Crystal, Space group, Case, Functional, Remark, Result
"germanium-doped tetragonal-phase ZrO2 (P42/nmc), doping level 6.25% of cation sites", -, "clamped to the polar phase's (111) plane at +1% biaxial strain, in its own lowest orientation, one quasi-random Zr30Ge2O64 cell", GGA-PBEsol, the same calculation in r2SCAN+rVV10 missed its lab check, "tr(ε^S)/3 (static, relative) 43.7; static ε^S_33 in the film frame, fourfold axis at ~55° to the film normal 34.2; smallest eigenvalue of the static ε_r tensor at zero strain change 20.4; middle principal static relative permittivity at fixed strain 43.3; largest principal static dielectric constant at fixed strain 67.4"
C, Fd-3m, "vacancy of C, net spin 1 μB at charge +1 and 0 μB at charge 0", r²SCAN, the spin is unsure; may be a broken-symmetry spin state, "mass-weighted atomic displacement between the relaxed +1 and 0 charge states 0.31 amu^½ Å; largest atom displacement on changing charge state, +1/0 0.03 angstrom"
gas-phase dissociation SeMe(CF3) → SeMe + CF3, -, -, PBE0-D3(BJ)//ωB97X-D3(BJ), not checked against measurements, dissociation energy at 0 K 2.65 eV
amorphous oxide with a metal composition of In:Ga:Zn = 1:1:2, -, "O atom (bonded to 1 Ga and 2 Zn; 3.81 Å from the defect) at interstitial H (charge +1; as a hydroxyl; nearest metals Ga at 2.4 Å, Zn at 2.6 Å, Zn at 2.8 Å, Ga at 2.8 Å and In at 3.0 Å)", HSE06 on r2SCAN geometries, such values missed their lab check; a learned potential made the glass, ¹⁷O C_Q 6.37 MHz
GeO2 on (001) germanium (model 2), -, mean line of the regular Ge atoms inside the amorphous GeO2 in a stack, HSE06 ΔSCF, one small model of the interface; includes this model's interface dipole, Ge 2p CLS vs. mean BE inside the Ge 2.24 eV
layer of ethylbenzene adsorbed on the Ru(10-15) surface, -, "1.69 nm² cell, PhEt: ethylbenzene", optB88-vdW//rev-vdW-DF2, not checked against measurements, "average E_ads at 0.6 adsorbates/nm², negative for exothermic adsorption -2.59 eV; average E_ads at 1.2 adsorbates/nm², negative for exothermic adsorption -2.46 eV; average E_ads at 1.8 adsorbates/nm², negative for exothermic adsorption -2.44 eV; average E_ads at 2.4 adsorbates/nm², negative for exothermic adsorption -2.36 eV"
rhodium, #225, "S–vacancy complex, S next to 8 Rh", PBEsol on rescaled r2SCAN geometries, not checked against measurements, "vacancy trapping energy of interstitial sulfur neglecting zero-point energy (positive when trapping is favorable) 3.12 eV; E_b(S–vacancy) for interstitial S (positive = bound, incl. r²SCAN ZPE) 3.17 eV"
(101) face of alpha-cristobalite SiO2 carrying 4.9 hydroxyls per square nanometre as single silanols, -, "N atom (in H2HfI2N; bonded to 2 H and Hf; accepting an H bond from O) of the adsorbed product of the step O-HfI3* + NH3 → O-HfI2(NH2)* + HI (earlier: HfI4 binds at O-H and loses I as HI), coverage 0.61 per nm²", r2SCAN+rVV10, the product may have lower forms, r(N-H) 1.01 angstrom; r(N-Hf) 2.04 angstrom; H-to-acceptor distance in the hydrogen bond received from oxygen 1.82 angstrom; z coordinate relative to the highest non-hydrogen atom of the slab without adsorbate 1.4 angstrom
"zirconium-doped tetragonal-phase HfO2 (P42/nmc), doping level 75% of cation sites", -, "stress-free, one quasi-random Zr24Hf8O64 cell", DFT-LDA, not checked against measurements, ε_∞ (mean) 5.50
layer of adsorbed C5H5 on the Co/Si-terminated CoSi2(110) slab, -, 1.21 nm² cell, rev-vdW-DF2, "a forced packing, past saturation", Φ at 4.9 adsorbates per nm² 4.34 eV; mean Bader charge per adsorbate at 4.9 per nm² -1.03 e
"indium zinc oxide (amorphous, 5 In per 1 Zn)", -, "In atom (neighbours O at 2.11, 2.13, 2.14, 2.19 and 2.24 Å; H at 1.92 Å; nearest metal In at 3.07 Å; 1.92 Å from the defect) at interstitial H (charge -1; as H on metal; nearest metals In at 1.9 Å, In at 1.9 Å, In at 2.1 Å, In at 3.0 Å and In at 3.2 Å)", r2SCAN ΔSCF, "not checked against measurements; a learned potential made the glass; usually not the lowest form at this charge; without the cell's charged background, about 0.2 eV higher per unit of positive charge", ΔBE(In 3d) relative to the In mean in the defect-free film -0.22 eV
IGZO, #10, "Li_Zn–Vac_O pair, Ga and Zn ordered in rows, charge 0, spin 1/2, on the O site with 3 In and 1 Zn at a mean 2.12 Å, about Cs symmetry, nucleus: In with 5 O at 2.13 to 2.19 Å, with the most spin", PBEsol on HSE06 geometries, this charge is never the stable one, e²Qq/h of ¹¹⁵In 171 MHz; Voronoi spin population of the atom 0.133 electrons
MoOCl2(ads) on O-precovered Mo(110) with an O areal density of 6.2 × 10^14 cm⁻², -, 1.12 nm² cell, optB88-vdW//rev-vdW-DF2, "the same calculation in rev-vdW-DF2 missed its lab check on clean surfaces; the layer rearranges into a higher form than its reference, and a lower one may exist; an adsorbed state may be short-lived", E_ad (negative = bound) -3.77 eV; weakening of adsorption relative to the clean surface (positive if weaker) 1.27 eV
one Al atom on free-standing graphene with a six-atom hole (one ring), -, -, RPBE on r2SCAN+rVV10 geometries, the same calculation in r2SCAN+rVV10 missed its lab check, "E_ads at the most favorable site, referenced to the isolated atom, positive for binding 6.26 eV; lowest-energy-site energy with respect to an adatom on the pristine monolayer -5.61 eV"
clean GaN (10-10) facet, -, "reaction GeH4(g) → GeH3* + H* (dissociative adsorption; GeH3 goes to the N atom and H to the Ga atom) at two bonded surface atoms (bare Ga and bare N), 1.32 nm² cell", transition-state theory on rev-vdW-DF2//r2SCAN+rVV10, r2SCAN+rVV10 missed its lab check on barriers, "log10(rate/s⁻¹) per free site from the gas at 1 Torr, 700 °C 2.0; log10(rate/s⁻¹) per free site from the gas at 1 Torr, 900 °C 2.1; log10(rate/s⁻¹) per free site from the gas at 1 Torr, 1100 °C 2.3; lg(k/s⁻¹), adsorbed state → TS, at 700 °C 9.4; lg(k/s⁻¹), adsorbed state → TS, at 900 °C 9.8; lg(k/s⁻¹), adsorbed state → TS, at 1100 °C 10.1"
C on O's site in a stack of amorphous Al2O3 between TiN(001) electrodes with 5.2 more O per nm², -, "2.0 Å from the electrode's outer plane at interface 1, at a site bonded to 2 Al + 1 Ti, 8.6×10¹³ per cm²", GGA-PBEsol, one site in one model; not checked against measurements, "energy of formation with respect to graphite and isolated O2 molecules, with the Fermi level set by the electrode 8.02 eV"
reaction SiOF(OH)(g) + e⁻ → SiF(OH)⁺(g) + O⁻(g) + e⁻, -, -, B2GP-PLYP-D3(BJ)//ωB97X-D3(BJ), not checked against measurements, thermodynamic threshold energy at 0 K 13.87 eV
amorphous Ga2O3, -, "reaction Ga-O + H2O → Ga-OH + H-O of one molecule with one Ga-O bond, at one 1.93 Å bond picked for a low transition state, with the attacked Ga bonded to 4 O, and the leaving O to 3 Ga at angles of 93° and 137° to the bond, in the product", r2SCAN+rVV10, a learned potential made the glass; other bonds change too; the molecule falls apart with no barrier, "Ga–O distance (attacked atom to leaving atom) 3.23 angstrom; distance between the attacked Ga and the O of the molecule 1.93 angstrom; O–H distance (O from the molecule, H the transferred atom) 1.60 angstrom; internuclear distance r from the migrating H to the leaving-group O 1.01 angstrom"
OH-terminated α-Al2O3(0001) with a bridging-OH coverage of 15.3 per nm², -, "reaction O-H* + Hf(NEt2)4 → O-Hf(NEt2)3* + HNEt2 (first ligand exchange), 1.37 nm² cell", ωB97M-V//r2SCAN+rVV10, r2SCAN+rVV10 missed its lab check on barriers; a higher saddle may lie on the way; includes a rearrangement after desorption, "ΔE‡_overall, largest rise from any state to a subsequent one, desorption step included 0.72 eV"
bare Cu(111) surface, -, "reaction Hf(NO3)4 → HfN4O12* (with its ring open) at a full inhibitor layer of acetic acid (bound by AcOH → C2H3O2* + ½ H2; 6.7 per nm²), 1.48 nm² cell", r2SCAN+rVV10, "not checked against measurements; the inhibitors move aside, over an unknown barrier", "final-state energy with products adsorbed, relative to reactants at infinite separation -1.22 eV"
clean GaAs (110) facet, -, "reaction N (adatom) + As (top layer) → N (top layer) + As (adatom) (an adatom's exchange into the top layer), 1.35 nm² cell", HSE06-D3(BJ)//r2SCAN+rVV10, not checked against measurements, "reaction energy, E(products) − E(reactants) -0.66 eV"
gas-phase reaction SbH2(NEt2) → SbH + HNEt2, -, -, r2SCAN-D4//PBE0-D3(BJ), not checked against measurements, reaction enthalpy at 298 K 63.8 kJ mol⁻¹
amorphous oxide with a metal composition of In:Ga:Zn = 3:1:2, -, "O atom (bonded to 2 In and 2 Zn; 3.69 Å from the defect) at an O vacancy (charge +2; the missing O was bonded to 2 In, 1 Ga and 1 Zn; nearest metals In at 2.1 Å, In at 2.3 Å, Ga at 2.4 Å, Zn at 2.9 Å and Ga at 3.3 Å)", r²SCAN, "not checked against measurements; a learned potential made the glass; includes a lasting rearrangement of the glass; without the cell's charged background, about 0.2 eV higher per unit of positive charge; with the core hole its sign may differ", initial-state O 1s core-level binding energy shift relative to the O average in the defect-free film 0.04 eV; initial-state oxygen 1s core-electron binding energy minus that of the same atom without the defect -0.34 eV
4H-SiC, P63mc, "Cr on Si's site, 4H polytype, hexagonal (h) Si site, neutral, 2 unpaired electrons", r2SCAN + T-matrix, not checked against measurements; leaves out scattering by the defect's spin or reorientation, phonon frequency at the scattering resonance 6.6 THz
the gas-phase ion-pair formation e⁻ + CuS → Cu⁺ + S⁻ + e⁻, -, -, CCSD(T)//ωB97X-D3(BJ), not checked against measurements, thermodynamic threshold energy at 0 K 8.59 eV
HfO2, Pca21, "W on Hf's site, in its lowest form at each charge", DD-r2SCAN, the supercell may bias an open shell's anisotropy; not checked against measurements, "sensitivity of the defect formation energy to biaxial tensile strain in the (001) plane, charge state +1, electron chemical potential at the VBM 90 meV/%; rate of change of formation energy with axial tensile strain, stress applied along [100] only, charge +1, electron chemical potential at the valence band maximum 5 meV/%"
amorphous oxide with a metal composition of In:Ga:Zn = 2:1:1, -, "O atom (of a hydroxyl; neighbours Zn at 2.10 Å (which has 4 O), In at 2.21 Å (5 O), In at 2.28 Å (5 O); H at 1.007 Å; 1.01 Å from the defect) at interstitial H (charge +1; as a hydroxyl; nearest metals Ga at 2.5 Å, Zn at 2.6 Å, In at 2.7 Å, Zn at 2.8 Å and In at 3.0 Å)", LAK on r2SCAN geometries, "such values missed their lab check; a learned potential made the glass; includes a lasting rearrangement of the glass; the sign means little, as η is near 1", ¹⁷O C_Q 3.97 MHz; quadrupole asymmetry parameter η 0.91
gas-phase reaction Al(CH3)3 + Si(OCH3)(OSiH3)3 → Al(OSi(OSiH3)3)(CH3)2 + C2H6, -, second reactant: a molecular model of a methoxy group; surface modeled: silica, ωB97M-V//ωB97X-D3(BJ), "not checked against measurements; the new group bends back onto the metal, which a surface may not allow", "enthalpy of reaction at 298 K -220.8 kJ mol⁻¹; reaction Gibbs free energy (T = 100 °C, p = 1 bar) -198.0 kJ mol⁻¹; reaction Gibbs free energy (T = 200 °C, p = 1 bar) -193.2 kJ mol⁻¹; reaction Gibbs free energy (T = 300 °C, p = 1 bar) -188.5 kJ mol⁻¹; reaction Gibbs free energy (T = 400 °C, p = 1 bar) -183.9 kJ mol⁻¹"
a-TiO2 slab with 4.1 surface OH per nm², -, "reaction [C6H6N]* + MoO2Cl2 → Cl* + [C6H6N]MoO2Cl at a full inhibitor layer of aniline (bound by aniline + OH* → C6H6N* + H2O; 2.7 per nm²), less one molecule per cell,, 1.46 nm² cell, gas at 10 Pa", transition-state theory on optB88-vdW//r2SCAN+rVV10, not checked against measurements; one patch of a glass that a learned potential made; the separated products may be too high; with estimated vibrations, Arrhenius activation energy for product desorption into the gas phase at 400 °C 1.12 eV; log10[k_des(product) (s⁻¹)] at 400 °C 10.5
"AlCl3 on Ge(100)-(2×1) where every dimer carries one OH on one atom and one H on the other, the OH always on the same side of the row", -, "coverage 0.78 per nm², intact", ωB97M-V//r2SCAN+rVV10, "not checked against measurements; counts from the monomer, though the vapour can be largely dimers", "energy of adsorption, negative when adsorption is favorable -2.42 eV"
intermediate in the aqueous cleavage of the Si-O bond of Si(NHSiH3)(OSiH3)(OH)-OSiH3 (a cluster model of silicon oxynitride) by OH⁻, -, "3 further explicit waters, etchant at 1 mol/L, associative path; at this point: adduct", B3LYP-D4/C-PCM, -, internuclear distance of the scissile Si–O bond to the leaving group 1.788 angstrom
[Ga(H2O)6]³⁺(aq) + C6H4NO2⁻(aq) ⇌ [Ga(C6H4NO2)(H2O)4]²⁺(aq) + 2 H2O, -, "ligand, in any protonation state: picolinate", ωB97M-V/SMD//B3LYP-D4 with no outer waters, this method missed its lab check; the method's mean absolute error on like measurements is 8.1 log units, lg K for complex formation at 25 °C 19.4; standard Gibbs energy of reaction (Δ_rG°) at 25 °C -110.6 kJ mol⁻¹